Calculated properties

Compound, Symmetry, Method, Result
Mo4W2Nb2Ta, C2/m, r2SCAN meta-GGA, "ε″ (interband, 3 eV) 21; ε″ (interband, 5 eV) 22"
AuPdBa2P2, P-6m2, r²SCAN+rVV10, "ε″ (interband, 0.5 eV) 1.2; ε″ (interband, 0.75 eV) 15; ε″ (interband, 1 eV) 20; ε″ (interband, 1.25 eV) 9.0; ε″ (interband, 1.5 eV) 4.7; ε″ (interband, 2 eV) 8.5"
rhodium monotelluride, P21/c, r2SCAN meta-GGA, "ε″ (interband, 0.5 eV) 28; ε″ (interband, 0.75 eV) 30; ε″ (interband, 1 eV) 31; ε″ (interband, 1.25 eV) 31; ε″ (interband, 1.5 eV) 27; ε″ (interband, 2 eV) 22"
Zn3RuNb2, P63/mmc, r2SCAN meta-GGA, "ε″ (interband, 0.5 eV) 93; ε″ (interband, 0.75 eV) 65; ε″ (interband, 1 eV) 58; ε″ (interband, 1.25 eV) 52; ε″ (interband, 1.5 eV) 33; ε″ (interband, 2 eV) 27"
Zn2Au3Sr3, Cmcm, r2SCAN meta-GGA, "ε″ (interband, 3 eV) 5.8; ε″ (interband, 5 eV) 5.1"
GaMgRb2Sb2, Ibam, r²SCAN+rVV10, "ε″ (interband, 3 eV) 8.7; ε″ (interband, 5 eV) 8.2"
V2Mo, Fmmm, r2SCAN meta-GGA, "ε″ (interband, 3 eV) 21; ε″ (interband, 5 eV) 12"
Cd2AuPtLa, I4mm, r2SCAN meta-GGA, "ε″ (interband, 0.5 eV) 86; ε″ (interband, 0.75 eV) 52; ε″ (interband, 1 eV) 42; ε″ (interband, 1.25 eV) 20; ε″ (interband, 1.5 eV) 16; ε″ (interband, 2 eV) 10"
SrRh6P4, P-6m2, r2SCAN meta-GGA, "ε″ (interband, 0.5 eV) 54; ε″ (interband, 0.75 eV) 29; ε″ (interband, 1 eV) 18; ε″ (interband, 1.25 eV) 17; ε″ (interband, 1.5 eV) 20; ε″ (interband, 2 eV) 21"
Ga2Rh2CaB, P4/mmm, r2SCAN meta-GGA, "ε″ (interband, 0.5 eV) 25; ε″ (interband, 0.75 eV) 34; ε″ (interband, 1 eV) 37; ε″ (interband, 1.25 eV) 22; ε″ (interband, 1.5 eV) 21; ε″ (interband, 2 eV) 10"
In4HgZr5, P4/mmm, r2SCAN meta-GGA, "ε″ (interband, 3 eV) 16; ε″ (interband, 5 eV) 12"
Zn4Ni5Nb, P4/mmm, r2SCAN meta-GGA, "ε″ (interband, 0.5 eV) 81; ε″ (interband, 0.75 eV) 52; ε″ (interband, 1 eV) 35; ε″ (interband, 1.25 eV) 27; ε″ (interband, 1.5 eV) 25; ε″ (interband, 2 eV) 17"